Computed values

Compound, Space group, Case, Theory, Remark, Result
hafnium silicate (HfSiO4), #141, "Ta_i migration, path: the lowest for long-range travel along one line, charge +2", r²SCAN, a rival form or path lies close; the supercell may bias an open shell's anisotropy; not checked against measurements, "dE_m/dε for in-plane biaxial strain, (001) plane (ε > 0 in tension) -119 meV/%; minimum strain derivative of the migration barrier over orientations, uniaxial stress along [100] (tensile strain positive) -58 meV/%; max. dE_m/dε over orientations (uniaxial stress ∥ [100], tensile ε > 0) -55 meV/%"
the third transition state in the aqueous cleavage of the Zr-O bond of Zr(OSiH3)2(OH)-OSiH3 (a cluster model of a silicate of Zr) by HF2⁻, -, "3 further explicit waters, etchant at 1 mol/L, a path on which the metal first binds the new group; at this point: H transfer", ωB97M-V/SMD//B3LYP-D4, -, Zr-O Wiberg bond order (bond to the leaving group) 0.39; intrinsic atomic orbital (IAO) charge on the Zr center 1.74 e; q_IAO(leaving O) -0.94 e
c-boron phosphide, -, "Ir dopant on a B site, Δμ_i = 0 for all elements, relative to the elemental phases", r2SCAN with HSE06 band edges, not checked against measurements, E_form (E_F at midgap) 3.24 eV; stable charge state q at midgap E_F 0.00 e
Mg-Zr co-doped wurtzite AlN with 8.33% Mg and 8.33% Zr on the cation sites, -, "(0001) film, -1% biaxial strain, Al40Mg4Zr4N48 SQS cell, homogeneous polarization switching via the h-BN-like structure", r²SCAN, not checked against measurements, "activation barrier for ferroelectric switching 399.5 meV per formula unit; ΔE(reversed − initial), same dopant site occupancy 4.7 meV per formula unit; ½ΔP on switching, c-axis component 129.1 μC/cm²"
amorphous ZnSnO3, -, "one H2 molecule, at one cell's lowest site, centred 2.32 Å from the nearest atom of the undisturbed glass, closest contact H to O 2.23 Å, at rest", r2SCAN+rVV10, "a learned potential made the glass; for the intact gas, which may also react with the glass", "ω_harm of the guest (highest mode, fixed host) 4270 cm⁻¹; 2nd highest harmonic frequency of the guest (host atoms fixed) 800 cm⁻¹; 3rd highest harmonic frequency of the guest (host atoms fixed) 640 cm⁻¹; 4th largest harmonic wavenumber of the guest species with the host immobilized 530 cm⁻¹; 5th largest harmonic wavenumber of the guest species with the host immobilized 340 cm⁻¹; 6th largest harmonic wavenumber of the guest species with the host immobilized 170 cm⁻¹"
3C-silicon carbide, -, "B–B defect pair (B_C–B_Si), 3C polytype, charge +1, spin 1/2, about Cs symmetry, nucleus: C with 4 Si at 1.88 to 1.91 Å, 2.96 Å from the atom with the most spin, mean of 2 alike", PBEsol on HSE06 geometries, probably depends on the cell's size, ¹³C isotropic hyperfine parameter a_iso 4.13 MHz; axial component b of the carbon-13 hyperfine tensor (A∥ = a + 2b) 3.31 MHz; site spin magnetisation (Voronoi-cell integration) 0.030 electrons
bare AlN (10-10) substrate, -, "surface N atom (bonded to 3 Al, and to Si of the adsorbate; 0.2 Å above the adsorbate-free surface's top heavy atom) beside reacted SiH2I2 (split into H2ISi (on Al and N) and I (on Al)), surface coverage 1.08 nm⁻²", r2SCAN+rVV10, other products may be lower, N-Al bond length (min) 1.96 Å; max. N-Al bond distance 1.97 Å; nitrogen–silicon bond distance to the adsorbate 1.74 Å
Al1 In1 P2, #115, C dopant on an Al site, r²SCAN, -, number of unpaired electrons in the +1 charge state 0.0; number of unpaired electrons in the 0 charge state 1; number of unpaired electrons in the -1 charge state 0.0; C local moment for q = 0 (PAW sphere) 0.34 μB
the reaction SiH2I2* → SiH2I* + I* on Si-terminated IrSi(011) (axes b < a < c) precovered with 19.1 Ir per nm², -, 1.57 nm² cell, harmonic transition-state theory on optB88-vdW//rev-vdW-DF2, the same calculation in rev-vdW-DF2 missed its lab check on clean surfaces' barriers; the surface itself rearranges; an adsorbed state may be short-lived; the saddle is mainly another motion than the bond's breaking, "log₁₀(k_−1/s⁻¹), reverse step, per site with θ = 1 for each reacting adsorbate, T = 300 °C -6.2"
reaction Cu(hfac)(vtms)(g) + 2 Al(C2H5)3(g) → CuAl(s) + Al(C2H5)2(hfac)(g) + vtms(g) + 2 C2H4(g) + 2 C2H6(g), -, "hfac: hexafluoroacetylacetonate, vtms: vinyltrimethylsilane, SiC5H12", ωB97M-V with measured sublimation enthalpies and rev-vdW-DF2's formation energy of the solid, this method missed its lab check, Δ_rH(298 K) -2.19 eV
the aqueous cleavage of the Ti-O bond of Ti(OH)3-OTi(OH)3 (a cluster model of TiO2) by NH2OH (by its O), -, "3 further explicit waters, etchant at 1 mol/L, a path on which the metal first binds the new group", ωB97M-V/C-PCM//B3LYP-D4, "this method missed its lab check; the change with temperature is unreliable; the metal has fewer neighbors than in many solids, so may react far more easily than its film; the metal may hold too few waters; ωB97M-V's barriers on metals are below measured ones; forms with a further bridge, which can be much lower, were left out", base-10 logarithm of the per-bond Eyring rate in s⁻¹ at 80 °C and an etchant concentration of 1 mol L⁻¹ 5.0
reaction Ni(CH2CHCH2)Cp(g) + 21/2 O2(g) → Ni(s) + 8 CO2(g) + 5 H2O(g), -, -, RPBE//rev-vdW-DF2, "this method missed its lab check, putting depositions too far uphill", "ΔE_el for the reaction -44.06 eV; free energy of reaction, ΔG_r, at 200 °C and a partial pressure of 1 bar for each gas -44.42 eV; free energy of reaction, ΔG_r, at 300 °C and a partial pressure of 1 bar for each gas -44.56 eV; free energy of reaction, ΔG_r, at 400 °C and a partial pressure of 1 bar for each gas -44.71 eV"
P-4m2 phase of InAlP2 in which tin substitutes for 12.5% of the indium atoms (1.4×10²¹ dopants per cm³), -, "chemically ordered alloy, periodic neutral impurities, r2SCAN lattice of the undoped host", r²SCAN, the same calculation in HSE06 missed its lab check, "SOC-induced change in the optical effective mass (undoped host, rigid-band approximation, same electron concentration) 1 %"
bare Ta(110), -, "O atom (bonded to C, and to 3 Ta of the surface) of intact adsorbed acetylacetone (enol), coverage 0.81 per nm²", PBEsol ΔSCF on r2SCAN+rVV10 geometries, "its lab check passed, but had no case like this", BE(O 1s) relative to the Fermi edge with single-line experimental calibration 532.17 eV
zinc-blende AlAs, F-43m, "vacancy of Al, net spin 1 μB at charge -2 and 0 μB at charge -3", DD-r2SCAN + one-dimensional multiphonon theory with HSE06 coupling, "such values missed their lab check badly, and real capture can be far faster", direct MPE electron capture cross section at 300 K (initial charge -2) 1.6e-21 cm²
gaseous MoCpF, -, name: (cyclopentadienyl)fluoromolybdenum, binary-encounter-Bethe (BEB) theory on G0W0 levels//ωB97X-D3(BJ), not checked against measurements, total ionization cross section at an incident electron energy of 50 eV 18.2 Å²; total ionization cross section at an incident electron energy of 70 eV 19.2 Å²; total ionization cross section at an incident electron energy of 100 eV 18.8 Å²; total ionization cross section at an incident electron energy of 200 eV 15.1 Å²; total ionization cross section at an incident electron energy of 500 eV 8.97 Å²; total ionization cross section at an incident electron energy of 1000 eV 5.46 Å²
dissociation of adsorbed Mo(CH3C(O)CHC(CH2)O)(acac) into Mo(acac)* and CH3C(O)CHC(CH2)O* on Mo(111), -, acac: acetylacetonate, rev-vdW-DF2, this method puts whole depositions too far uphill, "reaction energy E_rxn, non-interacting separate adsorbates -0.26 eV"
bare Cu(100) substrate, -, "ordered monolayer of the thiol C6HF5S (R-SH → RS* + ½ H2, R = pentafluorophenyl), Γ = 2.63 molecules nm⁻², 1/cell", BEEF-vdW on rev-vdW-DF2 geometries, not checked against measurements; without the metal adatoms that real thiolates bind, "per-molecule reaction energy ΔE_r (from the uncoated surface and gaseous reactant, ΔE_r < 0 favorable) -1.24 eV"
monoclinic hafnia, #14, "C–vacancy defect pair (C_O–V_O), first O site 4-coordinate by Hf, mean 2.20 Å, second O site 3-coordinate by Hf, mean 2.08 Å, spin-only moments 0 μB (charge +2) and 1 μB (charge +1), charge +1 in a higher-lying local minimum", HSE, it has rearranged away from the named sites; one charge is never the lowest (negative U); such values missed their lab check, "E(q = +2, R_eq of q = +1) − E(q = +2, R_eq of q = +2) 1.38 eV; E(q = +1, R_eq of q = +2) − E(q = +1, R_eq of q = +1) 1.13 eV"
gas-phase dissociative electron attachment e⁻ + MgCl(NEt2) → Mg(NEt2) + Cl⁻, -, -, CCSD(T)//ωB97X-D3(BJ), not checked against measurements, thermochemical threshold E_th(0 K) 1.41 eV
α-aluminum oxide, #167, "Fe at an interstitial site, charge state 0, 2 unpaired spins, isotropic average", HSE06 (partly with r2SCAN force constants) + T-matrix and Boltzmann transport, the same calculation in r2SCAN missed its lab check; leaves out scattering by the defect's spin or reorientation; may not be converged in the phonon mesh, "lattice thermal conductivity (LTC) with 1 × 10^17 defects/cm^3 at T = 300 K 37.3 W/mK; lattice thermal conductivity κ_L (300 K, 1e18 defects/cm³) 37.1 W/mK; κ_L at 300 K with 1 × 10¹⁹ defects/cm³ 35.1 W/mK; lattice thermal conductivity κ_L (300 K, 1e20 defects/cm³) 25.5 W/mK; lattice thermal conductivity κ_L (300 K, 1e21 defects/cm³) 11.3 W/mK"
polar orthorhombic (Pca21) HfO2 with Y on 6.25% of the cation sites and compensating vacancies on 1.56% of the O sites, -, "Hf30Y2O63 SQS (one configuration), (111) film strained biaxially by +3%, collective polarization reversal, o-t-o path", HSE06 on r2SCAN+rVV10 geometries, "the tetragonal structure is no minimum here, so the path may pass by others", computed E_g (at the transition state) 5.15 eV
amorphous Ni55W45 with one W atom replaced by Li, -, averaged over sites, r²SCAN, not checked against measurements; a learned potential made the glass; only 1 site gave a value, E_f of the substitutional defect relative to bulk Li and bulk W 1.02 eV
SiH2I2* on Si-terminated NiSi2(111) precovered with 15.6 Si*/nm², -, slab cell with a surface area of 1.15 nm², rev-vdW-DF2, -, net Bader charge of the adsorbate 0.00 e; ΔWF on adsorption -0.30 eV; highest unscaled harmonic adsorbate frequency ω_max 2186 cm⁻¹